Crystal & Method & Result \\
\hline
GeSn (12.5% Sn)/SiGe (68.75% Ge) heterojunction on a (001) Ge substrate & HSE06 + spin-orbit coupling & Ev(Ge0.875Sn0.125) - Ev(Si0.3125Ge0.6875) 0.441 eV; theoretical energy gap of Si0.3125Ge0.6875 0.753 eV \\
Fm-3m NbN(100) on I-42d AgInTe2(110) & r2SCAN+rVV10 & smallest cross-interface atomic separation 2.88 Å; interface dipole potential step ΔV -1.67 eV \\